Formula  Case  Functional  Remark  +1/0 CTL with respect to the VBM of Si [eV]  (+1/0) charge transition level below the CBM of Si [eV]  Defect level (+1/0) above E_V of a-SiO2 [eV]  E_c − E(+1/0), amorphous SiO2 [eV]
Si dangling bond (backed by two Si and one O) near the interface of SiO2 on Si(001) (model 3)  in the silicon, 0.8 Å away from interface 2  HSE06  one site in one model; this method failed its lab check  0.55  0.58  4.70  2.77